Calculated properties

According to r²SCAN+U, orthorhombic strontium magnesium nickel fluoride SrMg2NiF8 (Cmmm) has a C44 of 14.6 GPa, a C55 of 54.1 GPa and a C66 of 14.8 GPa.

At the r²SCAN level, monoclinic sodium cadmium iridium oxide Na3Cd2IrO6 (C2/m) shows a C11 of 181 GPa, a C12 of 83.9 GPa, a C13 of 49.4 GPa, a C22 of 186 GPa, a C23 of 46.5 GPa and a C33 of 131 GPa.

At the r²SCAN level, monoclinic lanthanum aluminum silicide La3Al4Si2 (C2/m) shows a C46 of -1.1 GPa.

According to r²SCAN+rVV10, orthorhombic LaSiBi (Cmcm) has a C44 of 9.6 GPa, a C55 of 52.8 GPa and a C66 of 4.7 GPa.

According to r²SCAN+rVV10, trigonal strontium magnesium arsenide SrMg2As2 (P-3m1) has a C11 of 108 GPa, a C12 of 31.0 GPa, a C13 of 26.7 GPa, a C33 of 97.6 GPa, a C44 of 45.0 GPa and a C14 of 4.5 GPa.

At the r²SCAN+U level, monoclinic ZnTiVP3O12 (Cc) shows a C11 of 206 GPa, a C12 of 95.4 GPa, a C13 of 109 GPa, a C22 of 250 GPa, a C23 of 119 GPa and a C33 of 226 GPa.

According to r²SCAN, Rh5Pt2 (I4/mmm) has a C11 of 492 GPa, a C12 of 145 GPa, a C13 of 208 GPa, a C33 of 414 GPa, a C44 of 131 GPa and a C66 of 103 GPa.

According to r²SCAN+U, trigonal BaCrP2O8 (P-3) has a C11 of 129 GPa, a C12 of 22.2 GPa, a C13 of 38.9 GPa, a C33 of 86.8 GPa, a C44 of 26.5 GPa and a C14 of -10.7 GPa.

According to r²SCAN, ZnRuO4 (P2/c) has a C46 of 1.4 GPa.

According to r²SCAN, cubic Sr-Pd compound Sr4Pd (Pm-3m) has a C11 of 37.5 GPa, a C12 of 11.5 GPa and a C44 of 11.4 GPa.

At the r²SCAN+rVV10 level, triclinic GeB2O5 (P1) shows a C24 of 1.0 GPa, a C25 of -0.6 GPa, a C26 of 71.3 GPa, a C34 of 1.0 GPa, a C35 of -3.2 GPa and a C36 of 5.0 GPa.

At the r²SCAN level, CaMg5Ag2 (Immm) shows a C44 of 12.9 GPa, a C55 of 31.9 GPa and a C66 of 29.9 GPa.

According to r²SCAN+rVV10, monoclinic Ba6OSe3S2 (C2/m) has a C46 of -3.5 GPa.

According to r²SCAN+rVV10, rhombohedral bismuth indium telluride Bi2InTe4 (R-3m) has a C11 of 59.1 GPa, a C12 of 29.4 GPa, a C13 of 23.6 GPa, a C33 of 38.0 GPa, a C44 of 18.5 GPa and a C14 of 8.7 GPa.

According to r²SCAN, rhombohedral molybdenum nitride Mo2N (R-3m) has a C11 of 466 GPa, a C12 of 278 GPa, a C13 of 224 GPa, a C33 of 547 GPa, a C44 of 95.2 GPa and a C14 of -41.6 GPa.

According to r²SCAN+rVV10, La4PdSe2S (P2/m) has a C11 of 105 GPa, a C12 of 51.1 GPa, a C13 of 55.4 GPa, a C22 of 116 GPa, a C23 of 60.0 GPa and a C33 of 105 GPa.

According to r²SCAN, ZrMn5Al7 (Cm) has a C46 of -4.7 GPa.

According to r²SCAN, triclinic ruthenium tungsten selenide RuW2Se4 (P-1) has a C44 of 21.2 GPa, a C55 of 19.0 GPa, a C66 of 23.9 GPa, a C14 of 3.0 GPa, a C15 of -3.2 GPa and a C16 of 0.5 GPa.

At the r²SCAN level, hexagonal Y-Zr compound Y3Zr (P-6m2) shows a C11 of 97.5 GPa, a C12 of 32.6 GPa, a C13 of 23.4 GPa, a C33 of 95.1 GPa and a C44 of 29.1 GPa.

At the r²SCAN+rVV10 level, monoclinic Ni2TaTe2Se (P21/m) shows a C44 of 35.5 GPa, a C55 of 19.2 GPa, a C66 of 14.4 GPa, a C15 of 2.6 GPa, a C25 of 8.5 GPa and a C35 of 29.6 GPa.

According to r²SCAN, tetragonal Y-Sc-In compound Y5Sc4In4 (I4/m) (remark: elastically unstable) has a C11 of 59.7 GPa, a C12 of 53.9 GPa, a C13 of 48.1 GPa, a C33 of 91.0 GPa, a C44 of 52.0 GPa and a C66 of 37.5 GPa.

At the r²SCAN level, hexagonal lanthanum iridium gallium silicide La3IrGa3Si2 (P-62m) shows a C11 of 106 GPa, a C12 of 59.4 GPa, a C13 of 60.4 GPa, a C33 of 177 GPa and a C44 of 69.9 GPa.

At the r²SCAN level, hexagonal Mn-Pd-Cu compound MnPdCu6 (P-6m2) shows a C11 of 217 GPa, a C12 of 145 GPa, a C13 of 98.1 GPa, a C33 of 262 GPa and a C44 of 41.0 GPa.

According to r²SCAN, triclinic CuNaKSi4O10 (P-1) has a C24 of 12.0 GPa, a C25 of 5.9 GPa, a C26 of -4.1 GPa, a C34 of 4.4 GPa, a C35 of 15.3 GPa and a C36 of -4.3 GPa.